CH2OH adsorbed on Ir(111) precovered with 2.9 CH2CHCH2 per nm², 1.03 nm² cell | rev-vdW-DF2 | shortest bond from adsorbate C to surface Ir 2.09 Å | shortest bond from adsorbate O to surface Ir 2.28 Å | C-H bond length within the adsorbate 1.10 Å | C-O bond length within the adsorbate 1.49 Å | O-H bond length within the adsorbate 0.98 Å